Simulation summary

Calculations on a Zn atom (neighbours O at 1.75 and 1.76 Å; nearest metal Zn at 2.78 Å; 2.42 Å from the defect) at an O vacancy (charge +2; the missing O was bonded to 4 Zn; nearest metals Zn at 2.3 Å, Zn at 2.4 Å, Zn at 2.6 Å, Zn at 3.3 Å and Zn at 3.4 Å) in amorphous gallium-zinc oxide (1:5 Ga:Zn) with HSE06 ΔSCF on r2SCAN geometries (remark: not checked against measurements; a learned potential made the glass; without the cell's charged background, about 0.2 eV higher per unit of positive charge) yield a Zn 2p chemical shift in binding energy, referenced to the average of all Zn sites in the defect-free film of 2.12 eV.
With HSE06 ΔSCF, we obtain for a Zn atom (bonded to 4 O at 1.93 to 2.15 Å; 3.7 Å from the defect's centre; 1.1 Å into the amorphous InGaZnO4 from the interface) at an O vacancy with added H (charge +3; 2.4 Å into the amorphous InGaZnO4 from the interface) in a stack of amorphous SiO2 on amorphous InGaZnO4 (model 2) (remark: atoms' shifts narrowly missed their lab check; one small model of the interface; includes a wider rearrangement of the stack; an unsure alignment; atoms move off their sites; the passivant doesn't stay bonded at the defect) a Zn 2p core-level shift (CLS) referenced to the same atom in the defect-free cell of 0.14 eV.
Calculations on a Zn atom (neighbours O at 1.94, 1.99 and 2.14 Å; H at 1.58 Å; nearest metal Zn at 2.77 Å; 1.58 Å from the defect) at an O vacancy with one H 3.7 Å away (charge -1; as H on metal; the missing O was bonded to 2 In and 2 Zn; the metals nearest to the vacant site are Zn at 1.8 Å, In at 2.0 Å, Zn at 2.3 Å, In at 2.7 Å and In at 3.4 Å) in amorphous In-Ga-Zn oxide (In:Ga:Zn = 5:1:6) with LAK ΔSCF on r2SCAN geometries (remark: not checked against measurements; a learned potential made the glass; it may ionize in a larger cell; metals trap two of the electrons, and in HSE06 such forms are almost never as stable as charge +1; without the cell's charged background, about 0.2 eV higher per unit of positive charge) yield a Zn 2p chemical shift in binding energy, referenced to the average of all Zn sites in the defect-free film of 0.06 eV.
With r2SCAN ΔSCF, we obtain for a Zn atom (neighbours O at 1.90, 2.00 and 2.04 Å; H at 1.66 Å; nearest metal Ga at 2.80 Å; 1.66 Å from the defect) at an O vacancy with one H 3.5 Å away (charge -1; as H on metal; the missing O was bonded to 1 In and 3 Zn; the metals nearest to the vacant site are In at 1.6 Å, In at 1.8 Å, Zn at 2.0 Å, Zn at 3.6 Å and In at 3.9 Å) in amorphous InGaZnO4 (cooled at 270 K/ps) (remark: not checked against measurements; a learned potential made the glass; metals trap two of the electrons, and in HSE06 such forms are almost never as stable as charge +1; includes a lasting rearrangement of the glass; without the cell's charged background, about 0.2 eV higher per unit of positive charge) a Zn 2p chemical shift in binding energy, referenced to the average of all Zn sites in the defect-free film of 0.41 eV.